First-principles data

| Formula | Space group | Case | Theory | Remark | γ$_{surf}$ [J/m²] | measured |
|---|---|---|---|---|---|---|
| (001) Ni$_2$GeSi surface | No. 11 | 17.0 Å thick film | DFT (PBEsol) | - | 1.65 | - |
| PdNiSi2 | Pmn21 | (100) surface, 5.1 Å film | MACE-MPA-0 (machine-learned potential) | - | 1.49 | - |
| (010) CdZnO$_2$ surface | No. 8 | 6.8 Å thick film | MACE-MPA-0+D3(BJ) (machine-learned potential) | - | 1.01 | - |
| (001) orthorhombic SrSnO$_3$ surface | No. 62 | 5.8 Å thick film | SevenNet-l3i5 (machine-learned potential) | - | 0.97 | - |
| (100) SiC surface | No. 40 | 5.7 Å thick film | AM05 | doubtful: it includes the strain energy of another functional's geometry | 0.26 | SiC (hexagonal, P63mc): mean surface energy = 3 J/m² |
| Ag | Fm-3m | (001) surface, 14.2 Å film | rev-vdW-DF2 | doubtful: it includes the strain energy of another functional's geometry | 1.04 | Ag (Fm-3m): mean surface energy = 1.1 J/m² (solid-vapour, at the melting point) |
| (11$\bar{2}$0) TiWC surface | No. 156 | 7.5 Å thick film | DFT (PBEsol) | doubtful: it includes the strain energy of another functional's geometry | 3.61 | - |
| (100) SrRu$_2$As$_2$ surface | No. 139 | 8.3 Å thick film | DFT (PBE) | doubtful: it includes the strain energy of another functional's geometry | 1.34 | - |
| In2GaN2As | P3m1 | (11-20) surface, 7.2 Å film | DFT (PBEsol) | - | 0.39 | - |
| B4N3P | Cm | (010) surface, 5.5 Å film | DFT (PBEsol) | doubtful: it includes the strain energy of another functional's geometry | 0.58 | - |
| (11$\bar{2}$0) WC-type CrC surface | - | 6.7 Å thick film | optB88-vdW | doubtful: it includes the strain energy of another functional's geometry | 3.87 | - |
| (110) fcc Pd surface | - | 6.9 Å thick film | DFT (PBEsol) | - | 1.96 | Pd (fcc, Fm-3m): mean surface energy = 2.1 J/m² |
| (010) MgZn$_3$O$_4$ surface | No. 8 | 6.6 Å thick film | rigid-ion Morse (force field) | - | 1.27 | - |
| TiPtGe2 | Pmn21 | (100) surface, 3.7 Å film | DFT (PBE) | doubtful: it includes the strain energy of another functional's geometry | 1.18 | - |
| (010) Pt$_4$GeSi surface | No. 12 | 6.0 Å thick film | DFT (r2SCAN) | doubtful: it includes the strain energy of another functional's geometry | 1.52 | - |
| (11$\bar{2}$0) Ga$_2$In$_3$As$_5$ surface | No. 160 | 4.2 Å thick film | PET-OMat-S+D3(BJ) (machine-learned potential) | - | 0.58 | - |
| (10$\bar{1}$0) In$_5$GaN$_6$ surface | No. 157 | 10.4 Å thick film | DFT (r2SCAN) | - | 1.56 | - |
| (100) Ga$_5$As$_4$Sb surface | No. 44 | 8.2 Å thick film | DFT (PBE) | doubtful: it includes the strain energy of another functional's geometry | 0.52 | - |
| Li2AgAl | F-43m | (110) surface, 11.0 Å film | DFT (PBE) | doubtful: it includes the strain energy of another functional's geometry | 0.92 | - |
| bcc Fe | Im-3m | (001) surface, 12.5 Å film | DFT (PBE) | doubtful: it includes the strain energy of another functional's geometry | 2.79 | Fe (bcc, Im-3m): mean surface energy = 2.1 J/m² |
| AuTlSe2 | I-4m2 | (100) surface, 5.5 Å film | DFT (PBEsol) | doubtful: the cells may differ in a second way, such as a distortion that only some of them made, so their differences needn't come from the stated change | 0.20 | - |
| (010) W$_2$MoGeSi$_5$ surface | No. 8 | 6.8 Å thick film | PET-MAD-S 1.6 (machine-learned potential) | - | 2.10 | - |
| (100) tetragonal SrTiO$_3$ surface | - | 11.1 Å thick film | rigid-ion Morse (force field) | doubtful | 1.66 | - |
| Ti2SeS | P-6m2 | (11-20) surface, 6.6 Å film | vdW-DF-cx | doubtful: it includes the strain energy of another functional's geometry | 1.40 | - |
| HfVO4 | Cmmm | (010) surface, 9.9 Å film | PET-OMat-S (machine-learned potential) | - | 0.88 | - |
| (100) Ni$_3$Cu surface | No. 139 | 5.3 Å thick film | SevenNet-l3i5 (machine-learned potential) | - | 1.83 | - |
| (001) TiO$_2$ surface | No. 62 | 13.5 Å thick film | DFT (PBEsol) | - | 0.78 | TiO2 (rutile, P42/mnm): mean surface energy = 2.2 J/m² (anhydrous surface) |
| (11$\bar{2}$0) Mg$_2$SSe surface | No. 166 | 9.4 Å thick film | DFT (PBEsol) | - | 0.93 | - |
| (11$\bar{2}$0) WMo$_3$N$_4$ surface | No. 187 | 7.1 Å thick film | DFT (PBE) | doubtful: it includes the strain energy of another functional's geometry | 2.45 | - |
| (001) Mn surface | No. 225 | 7.0 Å thick film | DFT (PBEsol) | doubtful | 4.15 | - |
| (110) MnFeNi$_2$ surface | No. 123 | 3.7 Å thick film | DFT (PBEsol) | doubtful: it includes the strain energy of another functional's geometry | 2.75 | - |
| (11$\bar{2}$0) TiNbC surface | No. 156 | 4.6 Å thick film | SevenNet-l3i5 (machine-learned potential) | - | 2.54 | - |